Simulation summary

compound, symmetry, method, result
Y4RhAl3, Pmm2, r2SCAN meta-GGA, magnetic moment per atom 0.07 μ_B/atom
LaAu2GaAl, I-4m2, r2SCAN meta-GGA, formation energy from the elements -0.77 eV/atom